[PBEsol] A15 Zr3Au, r2SCAN-relaxed structure: ρ₀λ product (constant mean free path approximation) = 12.3 ×10⁻¹⁶ Ω m²
[r2SCAN molecular dynamics] adsorbate-free W(100), one impact of a neutral 8 eV He atom, incidence along the surface normal, impact parameter 0.70 Å with respect to first-layer W and 1.64 Å with respect to W at 1.5 Å depth, surface temperature 0 K, depth counted downward from the top host atom (remark: one trajectory, not a mean): depth of the incident particle at 0.7 fs = -3.42 Å, depth of the incident particle at 4 fs = -2.77 Å, depth of the incident particle at 7.3 fs = -2.12 Å, depth of the incident particle at 10.7 fs = -1.47 Å, depth of the incident particle at 13.8 fs = -1.04 Å, depth of the incident particle at 15.9 fs = -0.98 Å